When BiPO4 (bismuth phosphate) (P21/m) is calculated with r2SCAN, the elongation of the equilibrium shape is 1.04, the flatness of the equilibrium shape is 1.16, the share of the equilibrium shape on its main form of face is 37 %, the mean surface energy of the equilibrium shape is 0.49 J/m², the formation energy of a 5 nm particle is -2.029 eV per atom and the sphericity of the equilibrium shape is 0.80.